Calculated properties

Calculations on an O atom (bonded to 1 In, 1 Ga and 1 Zn; 3.23 Å from the defect) at interstitial H (charge +1; as a hydroxyl; nearest metals Ga at 2.5 Å, Zn at 2.5 Å, Zn at 2.7 Å, Ga at 2.8 Å and Ga at 3.0 Å) in amorphous-phase InGaZnO4 with HSE06 on r2SCAN geometries (remark: such values missed their lab check; a learned potential made the glass; includes a lasting rearrangement of the glass) yield a quadrupole coupling C_Q of ¹⁷O of -3.46 MHz.